| compound | system | functional | remark | result |
|---|---|---|---|---|
| amorphous Si<sub>3</sub>N<sub>4</sub> bearing fluorine and NH in a rearranged geometry | one impact of a neutral 25 eV H atom, incident along the normal, on a line that passes 1.77 Å from H 0.7 Å above the top and 1.30 Å from N at the top, slab at 0 K, depths below the host's highest atom, negative above it | r2SCAN molecular dynamics | the total energy wasn't well conserved; one trajectory, not a mean; a learned potential made the glass | potential energy change at 5.7 fs 15.58 eV; potential energy change at 6.2 fs 12.86 eV; potential energy change at 18 fs 1.18 eV; potential energy change at 31 fs 1.96 eV; potential energy change at 44.4 fs 2.60 eV; potential energy change at 58.4 fs 3.16 eV |
| clean Ru(0001) | one impact of a neutral 5 eV Cl atom, incident along the normal, on a line that passes 0.77 Å from Ru at the top and 1.30 Å from Ru 2.0 Å below the top, slab at 0 K, depths below the host's highest atom, negative above it | r2SCAN molecular dynamics | the total energy wasn't well conserved; one trajectory, not a mean | potential energy change at 61 fs -1.22 eV; potential energy change at 73.5 fs -1.07 eV; potential energy change at 131.1 fs -0.29 eV; potential energy change at 190.3 fs -1.38 eV; potential energy change at 238.2 fs -0.75 eV; potential energy change at 369 fs 0.07 eV |
| bare W(110) plus 14.2 O/nm² | one impact of a neutral 25 eV Ar atom, incident along the normal, aimed at a point 0.1 Å from the highest W atom, on a line that passes 1.59 Å from O 1.2 Å above the top and 1.61 Å from O 1.2 Å above the top, slab at 0 K, depths below the host's highest atom, negative above it | r2SCAN molecular dynamics | one trajectory, not a mean | potential energy change at 1.2 fs -0.04 eV; potential energy change at 7.1 fs 0.09 eV; potential energy change at 13 fs 1.25 eV; potential energy change at 19.1 fs 5.63 eV; potential energy change at 27.2 fs 15.59 eV; potential energy change at 30.4 fs 19.07 eV |
| bare monoclinic HfO2(-111) | one impact of a neutral 50 eV Xe atom, incident along the normal, on a line that passes 0.80 Å from O 1.2 Å below the top and 1.59 Å from Hf 1.2 Å below the top, slab at 0 K, depths below the host's highest atom, negative above it | r2SCAN molecular dynamics | one trajectory, not a mean | potential energy change at 45.7 fs 19.58 eV; potential energy change at 51.6 fs 18.68 eV; potential energy change at 126.6 fs 30.65 eV; potential energy change at 252.4 fs 28.91 eV; potential energy change at 404.6 fs 18.80 eV; potential energy change at 494.6 fs 16.10 eV |